crystal; space group; case; theory; result
trinickel aluminide (Ni3Al); Pmmn, #59; (100) face, 4.0 Å thin film; WC; electron work function 4.83 eV
MgGa3; I4/mmm, #139; Li_Ga center (site 1 of 2), 16.7% Li doping; r2SCAN+D4; density of states within about 0.4 eV of the Fermi energy 0.326 states/eV per atom
(100)-oriented Sc3SnO surface; P4/mbm, #127; 12.3 Å thin film; r²SCAN; electron work function 2.67 eV
(11-20)-oriented Sr2CoCuP2 surface; P-6m2, #187; 5.9 Å thin film; MACE-MPA-0 (machine-learned potential); surface energy per unit area 0.93 J m-2